Computed values

Crystal	Case	Method	Remark	Result
α-cristobalite SiO2(101) terminated by 4.9 non-geminal single silanol groups per nm²	reaction O-Ni(acac)* + H2O → O-Ni(OH)* + Hacac (co-reactant's ligand exchange; following O-H* + Ni(acac)2 → O-Ni(acac)* + Hacac; the grafted Ni is bonded to one O and one OH of the surface), 1.63 nm² cell	transition-state theory on ωB97M-V//r²SCAN+rVV10	r2SCAN+rVV10 missed its lab check on barriers; the products lie above the transition state; the saddle may be that of another motion	log10 k_ads→TS (k in s⁻¹) at 300 °C -2.2; log10 k_ads→TS (k in s⁻¹) at 400 °C 0.0
bare Cu(111)	O atom (in H3OSi; bonded to H and Si) of reacted SiH3(OH) (split into H3OSi (on Cu) and H (on Cu)), coverage 1.14 per nm²	PBEsol ΔSCF on r²SCAN+rVV10 geometries	its lab check passed, but had no case like this; other products may be lower	O 1s binding energy (referenced to the Fermi level, calibrated to one measured line) 531.41 eV